Calculated properties

formula	symmetry	functional	long-wavelength refractive index	high-frequency relative permittivity	optical constant n at 589 nm	optical anisotropy Δn in the long-wavelength limit	birefringence at 589 nm	threshold energy for direct absorption of 1 per micrometer [eV]	lab value
tetragonal In2Se3	I41md	r2SCAN+rVV10 shifted to the HSE06 gap	2.36	5.57	2.56	0.023	0.027	2.31	In2Se3 (phase not stated): electronic permittivity 9.53